orthorhombic MgSiO3 perovskite / r2SCAN0+SOC / computed energy gap: 9.73 eV [measured: MgSiO3 (enstatite, Pbca): band gap = 8.8 eV (300 K, normal-incidence specular reflectance)]